Computed values

Formula & Space group & System & Theory & Remark & Electron effective mass [m_e] \\
\hline
Zn$_2$HgCdTe$_4$ & No. 6 & (001) biaxial strain, ε = -1.2% & r²SCAN & - & 0.08 \\
Hg$_2$Sn$_4$S$_3$Te$_3$ & No. 6 & under 2 GPa pressure & r²SCAN & - & 0.18 \\
C$_3$H$_{12}$AlN & No. 160 & under 3 GPa pressure & r2SCAN+D3(BJ) & doubtful & 1.82 \\
CS$_2$ & No. 136 & - & HSE12 & - & 1.51 \\
C$_4$H$_7$BrINTe$_2$ & No. 9 & - & LDA & doubtful: the result may owe much to the strain of another method's geometry & 3.66 \\
Al$_2$MgS$_4$ & No. 166 & - & r2SCAN+D3(BJ) & - & 0.47 \\
Li$_2$O & No. 62 & (100) biaxial strain, ε = -1.5% & AM05 & - & 0.79 \\
LiTaO3 & Cmmm & - & LDA & - & 0.49 \\